{"compound": "CuSiO3", "space_group": "Pmma, orthorhombic", "method": "r2SCAN+D3(BJ)", "remark": "not the ground state", "longest distance from Si to its first shell of neighbours [Å]": 1.661}
{"compound": "Li2AuCu3", "space_group": "P4/mmm", "system": "on the lattice of Pd2AuCu3", "method": "MACE-MPA-0 (machine-learned potential)", "remark": "without LO-TO splitting", "highest zone-center phonon [cm⁻¹]": 363}
{"compound": "CsNa2BiF6", "space_group": "R3", "method": "PET-MAD-S 1.6 (machine-learned potential)", "remark": "without LO-TO splitting", "highest zone-center phonon [cm⁻¹]": 424}
{"compound": "ordered CdS0.5Se0.5", "space_group": "P6_3mc, hexagonal", "method": "DFT (PBEsol)", "lowest optical phonon at the zone centre (negative if imaginary) [cm⁻¹]": 27.86, "mean lattice thermal conductivity at 300 K [W/(m K)]": 7.169, "lattice thermal conductivity across the c axis at 300 K [W/(m K)]": 7.252, "lattice thermal conductivity along the c axis at 300 K [W/(m K)]": 7.004, "mean lattice thermal conductivity at 300 K with a single isotope of each element [W/(m K)]": 7.383}
{"compound": "SeOF2", "space_group": "Pca21", "system": "at 2 GPa", "method": "DFT-LDA", "computed band gap [eV]": 3.78}
{"compound": "TiHf3Mo2C3", "space_group": "P3m1, trigonal", "system": "on the lattice of TiNb3Mo2C3", "method": "optPBE-vdW", "density of states within about 0.2 eV of the Fermi level [states/eV per atom]": 0.969}
{"compound": "Mg3Cd5S5Te3", "space_group": "P3m1", "method": "PET-OMat-S (machine-learned potential)", "elastic constant C44 [GPa]": 11.97, "Poisson's ratio (Hill average)": 0.357, "longitudinal speed of sound in a polycrystal [km/s]": 3.827, "transverse speed of sound in a polycrystal [km/s]": 1.805, "elastic Debye temperature [K]": 197.6}
{"compound": "CoNi2Ga", "space_group": "P4/mmm, tetragonal", "system": "-3% uniaxial strain along [001]", "method": "DFT (PBEsol)", "volume [Å³ per atom]": 11.0}